Simulation summary

Task: estimate the r2SCAN meta-GGA result for Y2Co2H7 (yttrium cobalt hydride) in C2/m.
Answer: mass density 5.25 g cm⁻³, energy of cohesion 3.64 eV/atom and DOS at the Fermi level 0.071 per eV per atom

Task: estimate the r2SCAN+rVV10 result for Cs4ZnSbCl3 in P4/nmm.
Answer: mass density 3.92 g cm⁻³, decomposition energy (negative if stable) 51 meV atom⁻¹, energy of cohesion 2.96 eV/atom and DOS at the Fermi level 0.05 per eV per atom

Q: What does r2SCAN+rVV10 give for Na3CeCl7 (sodium cerium chloride) in P63mc (without spin polarization)?
A: The mass density is 2.81 g cm⁻³ and the energy of cohesion is 3.71 eV/atom.

Task: estimate the r2SCAN meta-GGA result for intermetallic TiNiAl in P63/mmc.
Answer: mass density 5.33 g cm⁻³, decomposition energy (negative if stable) 78 meV atom⁻¹, energy of cohesion 4.81 eV/atom and DOS at the Fermi level 0.50 per eV per atom

In experiments on TlCl3 (C2/m), the density is 4.7 g/cm³ (monoclinic) and the cohesive energy is 2.23 eV per atom (heats of formation).
Q: What does r2SCAN meta-GGA give for TlCl3 (thallium chloride) in C2/m?
A: The mass density is 4.34 g cm⁻³, the decomposition energy (negative if stable) is -91 meV atom⁻¹ and the energy of cohesion is 2.37 eV/atom.

Task: estimate the r2SCAN+U result for KLi3U4O12 (potassium lithium uranium oxide) in Im-3.
Answer: mass density 7.46 g cm⁻³

Q: What does r2SCAN+rVV10 give for HgTa3Te6 in P-3m1?
A: The mass density is 9.01 g cm⁻³, the decomposition energy (negative if stable) is 53 meV atom⁻¹, the energy of cohesion is 4.41 eV/atom and the DOS at the Fermi level is 0.53 per eV per atom.

Q: What does r2SCAN meta-GGA give for PdCrTe2 (palladium chromium telluride) in P-3m1?
A: The mass density is 7.78 g cm⁻³, the decomposition energy (negative if stable) is 91 meV atom⁻¹, the energy of cohesion is 3.38 eV/atom and the DOS at the Fermi level is 0.48 per eV per atom.

Task: estimate the r2SCAN+rVV10 result for Na2PbBr4 in Fd-3m.
Answer: mass density 4.09 g cm⁻³, decomposition energy (negative if stable) 93 meV atom⁻¹ and energy of cohesion 3.00 eV/atom

Experiment gives PbO (phase not stated) a density of 9.6 g/cm³. Experiment gives PbO (red, P4/nmm) a cohesive energy of 3.4214 eV per atom (0 K).
Task: estimate the r2SCAN+rVV10 result for PbO (lead oxide) in Pmn21.
Answer: mass density 9.86 g cm⁻³ and energy of cohesion 4.21 eV/atom

Q: What does r2SCAN+rVV10 give for AgSbI4 in Imma?
A: The mass density is 5.52 g cm⁻³ and the energy of cohesion is 2.28 eV/atom.

Q: What does r2SCAN meta-GGA give for NiTa3S6 (nickel tantalum sulfide) in Cm?
A: The mass density is 7.57 g cm⁻³, the decomposition energy (negative if stable) is 11 meV atom⁻¹, the energy of cohesion is 5.77 eV/atom and the DOS at the Fermi level is 0.26 per eV per atom.

Q: What does DFT (PBE) give for LuCo3B2 in P6/mmm?
A: The mass density is 9.71 g cm⁻³, the decomposition energy (negative if stable) is -35 meV atom⁻¹, the energy of cohesion is 5.81 eV/atom and the DOS at the Fermi level is 0.51 per eV per atom.

Task: estimate the r2SCAN meta-GGA result for MgZnTi2O6 (magnesium zinc titanium oxide) in R3.
Answer: mass density 4.57 g cm⁻³, decomposition energy (negative if stable) 29 meV atom⁻¹ and energy of cohesion 5.88 eV/atom

Task: estimate the r2SCAN+U result for Fe3(AsO4)2(OH)2 in P-1.
Answer: mass density 4.23 g cm⁻³ and decomposition energy (negative if stable) -9 meV atom⁻¹

Task: estimate the HSEsol result for SnTaSe2 (tin tantalum selenide) in P63/mmc.
Answer: mass density 8.40 g cm⁻³ and decomposition energy (negative if stable) 14 meV atom⁻¹

Task: estimate the r2SCAN meta-GGA result for intermetallic CeNi2Ga7 in Cmcm.
Answer: mass density 7.25 g cm⁻³, decomposition energy (negative if stable) 44 meV atom⁻¹, energy of cohesion 3.76 eV/atom and DOS at the Fermi level 0.40 per eV per atom

Task: estimate the r2SCAN+rVV10 result for K2ThCl6 (potassium thorium chloride) in I4/mmm.
Answer: mass density 2.92 g cm⁻³, decomposition energy (negative if stable) -1 meV atom⁻¹ and energy of cohesion 4.26 eV/atom

Q: What does r2SCAN meta-GGA give for KBeP (potassium beryllium phosphide) in P213?
A: The mass density is 2.18 g cm⁻³, the decomposition energy (negative if stable) is 228 meV atom⁻¹ and the energy of cohesion is 3.05 eV/atom.

Experiment gives GeO2 (phase not stated) a cohesive energy of 5.01 eV per atom (heats of formation). Experiment gives GeO2 (α) a density of 6.239 g/cm³.
Q: What does r2SCAN meta-GGA give for GeO2 in Cmc21?
A: The mass density is 2.79 g cm⁻³, the decomposition energy (negative if stable) is 89 meV atom⁻¹ and the energy of cohesion is 4.92 eV/atom.

Q: What does DFT (PBE) give for intermetallic Y2FeCo3 in P63/mmc?
A: The mass density is 7.22 g cm⁻³, the energy of cohesion is 4.88 eV/atom and the DOS at the Fermi level is 1.32 per eV per atom.

Task: estimate the r2SCAN meta-GGA result for HfVF6 in Fm-3m.
Answer: mass density 4.25 g cm⁻³, decomposition energy (negative if stable) 0 meV atom⁻¹ and energy of cohesion 5.73 eV/atom

Task: estimate the r2SCAN+U result for BeMnAlO4 in P21/c.
Answer: mass density 4.15 g cm⁻³

Task: estimate the r2SCAN+rVV10 result for CsNa2TaSe4 in I-42m.
Answer: mass density 4.33 g cm⁻³, decomposition energy (negative if stable) 26 meV atom⁻¹ and energy of cohesion 3.99 eV/atom